H–Si(110) (one Si–H bond per surface Si), band of the bend of SiH bonded to three Si (24 modes per cell), 1.3 nm² cell by GGA-PBEsol => intensity-weighted mean harmonic frequency 589 cm-1